[r²SCAN-D4//ωB97X-D3(BJ)] gas-phase dissociative electron attachment e⁻ + MoCp2F2 → MoCpF2⁻ + Cp (remark: not checked against measurements): 0 K thermochemical limit for the reaction = 1.23 eV
[DFT-r2SCAN] monoclinic (P21/c) Hf₀.₅Zr₀.₅O₂ with Gd on 12.5% and Ge on 6.25% of cation sites and compensating vacancies on 3.12% of O sites, cell and ions relaxed to zero stress, single Hf₁₃Zr₁₃Gd₄Ge₂O₆₂ SQS cell (remark: not checked against measurements): shortest axis of the pseudocubic unit cell = 5.189 Å, bpc (apc ≤ bpc ≤ cpc) = 5.198 Å, longest pseudocubic lattice parameter = 5.351 Å
[DFT-r2SCAN] Σ3(774)/(558)[11̄0] asymmetric tilt GB in bcc Nb (remark: this method missed its lab check; may depend on the cell's size): specific grain boundary energy = 1.251 J/m2, Vxs/A = 0.15 Å
[ωB97M-V/SMD//B3LYP-D4 with no outer waters] aqueous conversion of [Ba(OH)(H2O)7]⁺ (distorted dodecahedral, singlet) to [Ba(OH)(H2O)5]⁺ (octahedral, singlet), any H2O consumed or released counted as liquid water (remark: not checked against measurements): ΔG° at 25 °C = 5.0 kJ/mol
[ωB97M-V//ωB97X-D3(BJ)] gaseous OsO2, name: osmium dioxide: IP_vert = 10.43 eV
[LC-ωPBE-D3(BJ)/SMD//B3LYP-D4 with no outer waters] the aqueous equilibrium [Au(H2O)2]⁺ + CH4N2S ⇌ [Au(CH4N2S)(H2O)]⁺ + H2O, ligand, in any protonation state: thiourea (remark: the same calculation in ωB97M-V/SMD missed its lab check; the method's mean absolute error on like measurements is 8.8 log units): log stability constant (log₁₀ K) at 25 °C = 19.1
[ωB97M(2)//PBE0-D3(BJ)] gas-phase reaction Ta(OEt)5 → Ta(OEt)4 + OEt (remark: not checked against measurements): bond dissociation enthalpy at 298 K = 443.0 kJ/mol
[r²SCAN+rVV10] Cu₂O(100) surface bearing 5.6 bridging OH groups per nm², representing the native oxide of copper, reaction [C2H5O]* + Ru(tmm)(CO)3 → [C2H5O]Ru(tmm)(CO)2* + CO (Ru(tmm)(CO)3 = tricarbonyl(trimethylenemethane)ruthenium) at a full inhibitor layer of ethanol (bound by EtOH + OH* → C2H5O* + H2O; 5.6 per nm²), less one molecule per cell,, 1.43 nm² supercell (remark: a surface atom is drawn up, over an unknown barrier; an unconfirmed saddle): TS bond length of the reacting Ru–O pair = 2.38 Å, TS bond length of the reacting Ru–C pair = 2.52 Å